When Sc$_{4}$MgPbS$_{8}$ (#216) is calculated with a calculation of effective masses (r2SCAN on HSE06's structure, without spin-orbit coupling), the distance from the holes' edge to the other spin's is 0.00 eV.